First-principles data

Formula & Space group & Functional & Remark & Average electron effective mass [m₀] \\
\hline
CGaOY & P63mc & MS-B86bl & - & 0.60 \\
GeHfO4 & Pmn21 & r2SCAN & - & 0.42 \\
CdPb2Se4Sn & R3m & BLYP & doubtful & 0.24 \\
Br2Cl2Cs2F2Se & Fmmm & rMS-RPBEl & - & 1.55 \\
AgAlCa2Te4 & I-42m & MVS & doubtful & 0.28 \\
Cd2PbSe3 & Imm2 & PBEsol & - & 0.35 \\
TlAl3P4 & P3m1 & r2SCAN & - & 0.43 \\
AgCuGa2S2Te2 & C2 & HSE06 & - & 0.15 \\
Ba3SnTe4 & Pm-3m & MS-PBEl & - & 0.13 \\
Ba4PCl5 & Immm & vdW-DF-C09 & doubtful & 0.48 \\
SrNiTeO6 & P312 & PBEsol+U & - & 2.09 \\
Bi4S3SeTe2 & Pm & LDA & - & 0.17 \\
F6SnSr & R-3 & r2SCAN+SOC & - & 0.61 \\
NbO4Y & P2/c & optB86b-vdW & - & 2.11 \\
AsPdY & F-43m & HSE06 & - & 0.41 \\
CdF6LaRb & P312 & PBEsol & - & 0.66 \\
Cd3Mg3S2Se4 & P3m1 & r2SCAN & - & 0.19 \\
AuIRb2 & R-3m & SG4 & doubtful & 0.51 \\
I4NbO2Ta & Cm & r2SCAN+rVV10 & doubtful & 0.95 \\
HgMg3Se4 & P-43m & optB86b-vdW & - & 0.14 \\
FrLi3S2 & P-3m1 & r2SCAN & - & 0.41 \\
Ba2AsPS6 & R3 & HSE06+D3(BJ) & - & 0.31 \\
Na7LiS4 & Pm & PBEsol & - & 0.26 \\
AgBr4LiZn & I-4 & TM & - & 0.33 \\
SSe2Sn4Te & Pmm2 & TASK & doubtful: the gap is so narrow that the bands may be inverted & 0.15 \\
H6LaRh & R-3m & PBEsol+U+SOC & doubtful & 0.53 \\
MgPbSr2Te4 & P2/m & r2SCAN & - & 0.34 \\
Cl6PoRb2 & Fm-3m & PBEsol+SOC & - & 1.26 \\
Ga2PbBr6 & R3 & r2SCAN+D3(BJ) & - & 0.52 \\
Cl6MgRbSb & P312 & r2SCAN-L & - & 1.53 \\
CaMg2O8P2 & P-3 & r2SCAN+D4 & - & 0.51 \\
Cu2CaSiSe4 & I-42m & TASK & - & 0.22 \\